Calculated properties

cesium silver scandium selenide (CsAg₂Sc₃Se₆) (space group No. 12); HSE06; theoretical band gap 1.8 eV
K₂AlHF₄ (space group No. 123); HSE06; theoretical band gap 7.4 eV